Computed values

Calculations on the reaction [C2H5O]* + Hf(MeCp)2Me(OMe) → Me* + [C2H5O]Hf(MeCp)2(OMe) (Hf(MeCp)2Me(OMe) = methoxo(methyl)bis(methylcyclopentadienyl)hafnium) at a full inhibitor layer of ethanol (bound by EtOH + OH* → C2H5O* + H2O; 5.9 per nm²), less one molecule per cell, on amorphous HfO2 surface with an OH density of 6.7 nm⁻² (1.19 nm² cell, gas at 10 Pa) with transition-state theory on HSE06-D3(BJ)//r2SCAN+rVV10 (remark: not checked against measurements; from a constrained structure, not a true saddle; one patch of a glass that a learned potential made; with estimated vibrations) yield a log10(net TOF / s⁻¹) at 150 °C, without competing reactions of -26.9, a log10(net TOF / s⁻¹) at 250 °C, without competing reactions of -22.5 and a log10(net TOF / s⁻¹) at 350 °C, without competing reactions of -19.6.